crystal & case & functional & remark & result \\
\hline
gaseous AlF2Br & name: bromodifluoroaluminium & PBE0-D3(BJ)//ωB97X-D3(BJ) & not checked against measurements & vertical electron affinity 0.32 eV; adiabatic electron affinity 1.29 eV; anion vertical detachment energy 2.50 eV \\
surface reaction CH$_3$C(CH$_2$)O(ads) + O(ads) → CH$_3$C(CH)O(ads) + OH(ads) on Mo(110) & - & RPBE//rev-vdW-DF2 & not checked against measurements & reaction energy (each species adsorbed separately) 0.73 eV \\